| Crystal | Space group | Method | Result |
|---|---|---|---|
| NaCaHO | Cm | r²SCAN+rVV10 | D_calc 2.44 g/cc; decomposition energy ΔEd (compound minus competing phases) 34 meV per atom; cohesive energy 3.89 eV atom⁻¹ |
| TiAlO3 | C2, #5 | r²SCAN+U | D_calc 3.79 g/cc |
| TlRh2As2 | Amm2, #38 | r²SCAN | D_calc 8.19 g/cc; decomposition energy ΔEd (compound minus competing phases) 41 meV per atom; cohesive energy 4.14 eV atom⁻¹; electronic DOS g(EF) 0.27 per eV per atom |
| VCs3Se4 | Pnma, #62 | r²SCAN+rVV10 | D_calc 4.30 g/cc; decomposition energy ΔEd (compound minus competing phases) -71 meV per atom; cohesive energy 3.59 eV atom⁻¹ |
| kieserite-type MgSeO4·H2O | - | GGA-PBEsol | D_calc 3.18 g/cc; decomposition energy ΔEd (compound minus competing phases) -23 meV per atom |
| Zn2BeSi3As6 | I-42d, #122 | r²SCAN | D_calc 4.52 g/cc; decomposition energy ΔEd (compound minus competing phases) 12 meV per atom; cohesive energy 3.44 eV atom⁻¹ |
| SbS2 | P-3m1, #164 | r²SCAN+rVV10 | D_calc 4.38 g/cc; decomposition energy ΔEd (compound minus competing phases) 117 meV per atom; cohesive energy 3.13 eV atom⁻¹; electronic DOS g(EF) 0.54 per eV per atom |
| Zr4PtC2Cl3 | R-3m, #166 | r²SCAN | D_calc 6.12 g/cc; decomposition energy ΔEd (compound minus competing phases) 184 meV per atom; cohesive energy 6.15 eV atom⁻¹; electronic DOS g(EF) 0.25 per eV per atom |
| Al3NbO12P2 | P31, #144 | r²SCAN | D_calc 2.73 g/cc; decomposition energy ΔEd (compound minus competing phases) 43 meV per atom; cohesive energy 6.12 eV atom⁻¹ |
| Hf7Al15MgAsO40 | Pm, #6 | r²SCAN0 | D_calc 5.66 g/cc; decomposition energy ΔEd (compound minus competing phases) 113 meV per atom |
| LaB3N4 | P-62c, #190 | r²SCAN | D_calc 5.14 g/cc; decomposition energy ΔEd (compound minus competing phases) 124 meV per atom; cohesive energy 6.54 eV atom⁻¹ |
| Ga2CuPN4 | Pmn21, #31 | r²SCAN | D_calc 5.74 g/cc; decomposition energy ΔEd (compound minus competing phases) -20 meV per atom; cohesive energy 4.50 eV atom⁻¹ |
| RhInCs2Te2Se2 | R-3m, #166 | r²SCAN | D_calc 6.02 g/cc; decomposition energy ΔEd (compound minus competing phases) 107 meV per atom; cohesive energy 3.22 eV atom⁻¹ |
| AlMoB4 | P6/mmm, #191 | r²SCAN | D_calc 5.36 g/cc; cohesive energy 5.84 eV atom⁻¹; electronic DOS g(EF) 0.383 per eV per atom |
| Ti18S19 | Cm, #8 | r²SCAN | D_calc 4.37 g/cc; decomposition energy ΔEd (compound minus competing phases) 29 meV per atom; cohesive energy 5.42 eV atom⁻¹; electronic DOS g(EF) 0.16 per eV per atom |
| SiTe | P21/c, #14 | r²SCAN+rVV10 | D_calc 4.47 g/cc; decomposition energy ΔEd (compound minus competing phases) 58 meV per atom; cohesive energy 3.68 eV atom⁻¹ |
| NbInTe2 | P-6m2, #187 | r²SCAN+rVV10 | D_calc 7.36 g/cc; decomposition energy ΔEd (compound minus competing phases) 91 meV per atom; cohesive energy 4.00 eV atom⁻¹; electronic DOS g(EF) 0.32 per eV per atom |
| In6Sb2As3P | P1, #1 | r²SCAN+rVV10 | D_calc 5.55 g/cc; decomposition energy ΔEd (compound minus competing phases) 18 meV per atom; cohesive energy 3.14 eV atom⁻¹ |
| CdZn2BeTe4 | I-42m | r²SCAN+rVV10 | D_calc 5.67 g/cc; decomposition energy ΔEd (compound minus competing phases) 9 meV per atom; cohesive energy 2.83 eV atom⁻¹ |
| Ag2Pt2Sr5Sb4Cl2 | R-3m, #166 | r²SCAN+rVV10 | D_calc 6.46 g/cc; decomposition energy ΔEd (compound minus competing phases) 36 meV per atom; cohesive energy 4.13 eV atom⁻¹; electronic DOS g(EF) 0.40 per eV per atom |
| W2Pd | C2/m | r²SCAN | D_calc 16.83 g/cc; decomposition energy ΔEd (compound minus competing phases) 65 meV per atom; cohesive energy 6.65 eV atom⁻¹; electronic DOS g(EF) 0.58 per eV per atom |
| Al32As31I | P-43m, #215 | r²SCANh | D_calc 3.75 g/cc |
| Be3Hf2Ca | R-3m, #166 | r²SCAN | D_calc 6.31 g/cc; decomposition energy ΔEd (compound minus competing phases) 127 meV per atom; cohesive energy 4.39 eV atom⁻¹; electronic DOS g(EF) 0.60 per eV per atom |
| PdCo3Fe6 | P4/mmm, #123 | r²SCAN | D_calc 8.54 g/cc; decomposition energy ΔEd (compound minus competing phases) 29 meV per atom; cohesive energy 4.77 eV atom⁻¹; electronic DOS g(EF) 0.60 per eV per atom |